Simulation summary

* a-InGaZnO4 (cooling rate 3 K/ps), O atom (neighbours Ga at 1.84 Å (which has 4 O), Zn at 1.99 Å (4 O), Zn at 2.07 Å (5 O), Zn at 2.31 Å (5 O); 2.62 Å from the defect) at interstitial H (charge 0; as H on metal; nearest metals Zn at 1.7 Å, Ga at 2.1 Å, Ga at 2.6 Å, In at 2.9 Å and In at 3.3 Å): LAK on r2SCAN geometries (remark: a learned potential made the glass; the structure isn't a minimum in HSE06; this form is never the stable one in HSE06) isotropic ¹⁷O hyperfine coupling -30.5 MHz, principal ¹⁷O hyperfine value (smallest in size) -14.3 MHz, principal ¹⁷O hyperfine value (middle in size) -14.6 MHz, principal ¹⁷O hyperfine value (largest in size) -62.6 MHz